According to PET-MAD-S 1.6 (machine-learned potential), In3AlAs2Sb2 [P3m1] has a minimum optical phonon frequency ω$_{min}$ at the Γ point (imaginary modes negative) of 30.92 1/cm. According to DFT-PBEsol, Cu2AsSe2S [Cmc21] has a minimum optical phonon frequency ω$_{min}$ at the Γ point (imaginary modes negative) of 53.69 1/cm. At the PET-OMAD-S (machine-learned potential) level, Ta$_3$W$_2$Ru [P4/mmm] shows a minimum optical phonon frequency ω$_{min}$ at the Γ point (imaginary modes negative) of 76.98 1/cm. At the PET-OMat-S (machine-learned potential) level, RhPt$_2$Ni$_2$Al$_5$ [P4/mmm] shows a minimum optical phonon frequency ω$_{min}$ at the Γ point (imaginary modes negative) of 46.07 1/cm. At the MACE-MPA-0 (machine-learned potential) level, ScHfRuCo [F$\bar{4}$3m] shows a minimum optical phonon frequency ω$_{min}$ at the Γ point (imaginary modes negative) of 143.9 1/cm. At the DFT-PBEsol level, Ti$_2$NbSn [Cmcm] shows a minimum optical phonon frequency ω$_{min}$ at the Γ point (imaginary modes negative) of 94.91 1/cm. According to PET-OMAD-S (machine-learned potential), La3Pd2Au3 [Cmcm] has a minimum optical phonon frequency ω$_{min}$ at the Γ point (imaginary modes negative) of 26.82 1/cm. At the DFT-PBEsol level, VNi$_3$ [Pmmn] shows a minimum optical phonon frequency ω$_{min}$ at the Γ point (imaginary modes negative) of 152.9 1/cm. According to DFT-PBEsol, Nb$_4$VIr$_5$ [P4/mmm] has a minimum optical phonon frequency ω$_{min}$ at the Γ point (imaginary modes negative) of 50.40 1/cm. According to DFT-PBEsol, MnFe$_2$Ge [F$\bar{4}$3m] has a minimum optical phonon frequency ω$_{min}$ at the Γ point (imaginary modes negative) of 221.8 1/cm. According to Stillinger-Weber (force field), ordered Cd$_{0.2}$Zn$_{0.8}$S$_{0.6}$Te$_{0.4}$ [Imm2] has a minimum optical phonon frequency ω$_{min}$ at the Γ point (imaginary modes negative) of 47.05 1/cm. At the PET-OMat-S (machine-learned potential) level, CoAg$_2$Cu [R3m] shows a minimum optical phonon frequency ω$_{min}$ at the Γ point (imaginary modes negative) of 53.68 1/cm. At the SevenNet-l3i5 (machine-learned potential) level, Sc$_2$Zr$_2$Ag [I4/mmm] shows a minimum optical phonon frequency ω$_{min}$ at the Γ point (imaginary modes negative) of 59.61 1/cm. At the PET-OMAD-S (machine-learned potential) level, Sc$_3$Rh$_2$Al [P4/mmm] shows a minimum optical phonon frequency ω$_{min}$ at the Γ point (imaginary modes negative) of 101.4 1/cm. According to PET-OMat-S (machine-learned potential), ScTiSi [P4/nmm] has a minimum optical phonon frequency ω$_{min}$ at the Γ point (imaginary modes negative) of 153.8 1/cm. According to MACE-MPA-0 (machine-learned potential), ordered MnP$_{0.5}$As$_{0.5}$ [Pmn2$_1$] has a minimum optical phonon frequency ω$_{min}$ at the Γ point (imaginary modes negative) of 132.2 1/cm.